α-cristobalite SiO₂(101) surface with 4.9 single silanol groups per nm², band of the Si-O stretch of OH bonded to Si (the higher in wavenumber of 2 such; one mode per cell) at the reacting site after the step Zn-O-H* + Hf(NMe2)4 → Zn-O-Hf(NMe2)3* + HNMe2 (earlier: ZnMe2 binds at O-H and loses Me as CH4, then H2O replaces the grafted group's Me with OH, releasing CH4), cell covering 1.6 square nanometres by r2SCAN+rVV10 (remark: the product may have lower forms) -> mean length of the stretching bonds 1.606 Å, Cartesian force constant between the bond's two atoms (along the bond) 29.4 eV/Å²
Si(100)-(2×1), with one OH and one H on each dimer, and every OH on the same side of the row, band of the Mo-O stretch of O bonded to Mo and Si (mixed with the Si-O stretch of O bonded to Mo and Si; one mode per cell) at the reacting site after the step O-H* + MoO2Cl2 → O-MoO2Cl* + HCl, 1.2 nm² cell by rev-vdW-DF2 (remark: the product may have lower forms) -> mean length of the stretching bonds 1.860 Å
Ru(0001) with no preadsorbed species, band of the symmetric Ru-N stretch of N bonded to two C and two Ru (mixed with the motion of the slab's own bonds; one mode per cell) at the reacting site before the step SiMe3* → SiMe2* + Me* (earlier: SiMe3(NMe2) dissociates at its bond to NMe2), cell covering 1.0 square nanometres by DFT (PBEsol) -> mean length of the stretching bonds 2.130 Å
Mo(110) with no preadsorbed species, band of the C-H stretch of CH2 bonded to C and three Mo (the higher in wavenumber of 2 such; one mode per cell) at the reacting site after the step Et* → CH2=CH2* + H* (earlier: Et is adsorbed alone), cell covering 1.1 square nanometres by DFT (PBEsol) (remark: the product may have lower forms) -> mean length of the stretching bonds 1.109 Å
hydroxylated α-Al₂O₃(0001) slab bearing 15.3 bridging OH per square nanometer of surface, band of the O-H stretch of hydrogen-bonded OH bonded to two Al (the lower in wavenumber of 2 such; one mode per cell) at the reacting site after the step O-H* + O-HfCl3* → (O)2HfCl2* + HCl (earlier: HfCl4 binds at O-H and loses Cl as HCl), cell covering 1.4 square nanometres by rev-vdW-DF2 (remark: the product may have lower forms) -> mean length of the stretching bonds 0.981 Å
amorphous InGaZnO₄ with 6.9 OH/nm², band of the symmetric C-H stretch of CH3 bonded to C (2 modes per cell) at the reacting site before the step O-H* + O-SiH2(NEt2)* → (O)2SiH2* + HNEt2 (earlier: SiH2(NEt2)2 binds at O-H and loses NEt2 as HNEt2), cell covering 1.2 square nanometres by rev-vdW-DF2 (remark: one small patch, and a learned potential made the glass) -> mean length of the stretching bonds 1.102 Å
aminated monoclinic HfO₂(001) with 3.8 bridging NH₂ and 3.8 bridging OH per nm², band of the Hf-O stretch of O bonded to Hf and Mo (mixed with the skeletal bend at Mo bonded to Cl, N and four O; the lower in wavenumber of 2 such; one mode per cell) at the reacting site after the step N-H* + MoO2Cl2 → N-MoO2Cl* + HCl, cell covering 1.1 square nanometres by DFT (PBEsol) (remark: the product may have lower forms) -> mean length of the stretching bonds 2.196 Å
β-Si3N4(0001) with 6.0 NH2 and 6.0 NH per nm², band of the antisymmetric N-H stretch of weakly hydrogen-bonded NH2 bonded to Si (one mode per cell) at the reacting site after the step N-H* + Ru(EtCp)(dmpd) → N-Ru(EtCp)* + Hdmpd (dmpd = 2,4-dimethylpentadienyl), 1.5 nm² cell by r2SCAN+rVV10 (remark: the product may have lower forms) -> mean length of the stretching bonds 1.010 Å, Cartesian force constant between the bond's two atoms (along the bond) 41.9 eV/Å², hydrogen-bond length from H to N 2.22 Å
W(110), with half a layer of O in threefold hollows (2×1), band of the Hf-Cl stretch of Cl bonded to Hf (one mode per cell) at the reacting site after the step HfCl4 → HfCl3* + Cl*, 1.1 nm² cell by r2SCAN+rVV10 (remark: the product may have lower forms) -> mean length of the stretching bonds 2.331 Å, Cartesian force constant between the bond's two atoms (along the bond) 14.0 eV/Å²
(OH + H)/AlN(101̄0) at full coverage (one OH atop each surface Al, one H atop each surface N), band of the symmetric Mo-O stretch of O bonded to Mo (one mode per cell) at the reacting site after the step O-H* + MoO2Cl2 → O-MoO2Cl* + HCl, cell covering 0.9 square nanometres by r2SCAN+rVV10 (remark: the product may have lower forms) -> mean length of the stretching bonds 1.690 Å, Cartesian force constant between the bond's two atoms (along the bond) 47.8 eV/Å²
bare wurtzite ZnO(10-10), band of the symmetric Mo-O stretch of O bonded to Mo and three Zn (mixed with the Zn-O stretch of O bonded to Mo and three Zn; one mode per cell) at the reacting site after the step MoO2Cl2 → MoO2Cl* + Cl*, 1.3 nm² cell by DFT (PBEsol) (remark: the product may have lower forms) -> mean length of the stretching bonds 1.981 Å
bare Al(111), band of the antisymmetric Si-C stretch of CH3 bonded to Si (mixed with the rock of CH3 bonded to Si; 2 modes per cell) at the reacting site before the step SiMe3* → SiMe2* + Me* (earlier: SiMe3(NMe2) dissociates at its bond to NMe2), 1.1 nm² cell by DFT (PBEsol) -> mean length of the stretching bonds 1.893 Å